DFT results

[r²SCAN] Ca2CuGe3 (Pmm2): visible light transmission (VLT) through a 10 nm film = 36 %
[r²SCAN+rVV10] SrPdBi (I41md): visible light transmission (VLT) through a 10 nm film = 46 %
[r²SCAN] CaTa4Se8 (R-3m): visible light transmission (VLT) through a 10 nm film = 70 %
[r²SCAN+rVV10] NaTeI4 (No. 119): visible light transmission (VLT) through a 10 nm film = 59 %
[r²SCAN] neodymium diselenide (NdSe2) (No. 129): visible light transmission (VLT) through a 10 nm film = 72 %
[r²SCAN+rVV10] TaNbSe4 (No. 12): visible light transmission (VLT) through a 10 nm film = 59 %
[r²SCAN] LuIrH3 (No. 63): visible light transmission (VLT) through a 10 nm film = 50 %
[r²SCAN] Mn2O2Se (No. 139): visible light transmission (VLT) through a 10 nm film = 58 %
[r²SCAN+rVV10] Ta2CTeS (No. 156): visible light transmission (VLT) through a 10 nm film = 30 %
[r²SCAN+rVV10] Ag2TeSe2 (No. 12): visible light transmission (VLT) through a 10 nm film = 35 %
[r²SCAN] Pt2InSn (No. 59): visible light transmission (VLT) through a 10 nm film = 38 %
[r²SCAN+rVV10] AgTe2S (No. 8): visible light transmission (VLT) through a 10 nm film = 19 %